DFT results

Calculations on a surface Ni atom (bonded to 9 Ni, and to Cl and Mo of the adsorbate; 0.1 Å above the adsorbate-free surface's top heavy atom; one of 2 alike) beside the adsorbed product of the step MoCl5 → MoCl4* + Cl* on pristine Ni(111) (θ = 1.20 nm⁻²) with r²SCAN ΔSCF on r²SCAN+rVV10 geometries (remark: its lab check passed, but had no case like this; the product may have lower forms; about the mean of a spin-split line) yield a Ni 2p3/2 CLS relative to the substrate component of -0.11 eV, a ΔBE_initial(Ni 2p3/2) vs. substrate peak of -0.14 eV and a final-state (screening) contribution to the Ni 2p3/2 binding energy shift from the substrate line of 0.03 eV.
Calculations on a surface Ni atom (bonded to 5 Si, and to Sn of the adsorbate; level with the adsorbate-free surface's top heavy atom) beside intact adsorbed Sn(NMe2)4 on bare (010) surface of NiSi (space group Pnma, b < a and b < c) (θ = 0.44 nm⁻²) with r²SCAN ΔSCF on r²SCAN+rVV10 geometries (remark: its lab check passed, but had no case like this; the thin slab distorts; the surface is metastable, as it has a lower form; at best metastable, as a reacted form is lower) yield a Ni 2p3/2 CLS relative to the substrate component of -0.85 eV, a ΔBE_initial(Ni 2p3/2) vs. substrate peak of -0.77 eV and a final-state (screening) contribution to the Ni 2p3/2 binding energy shift from the substrate line of -0.08 eV.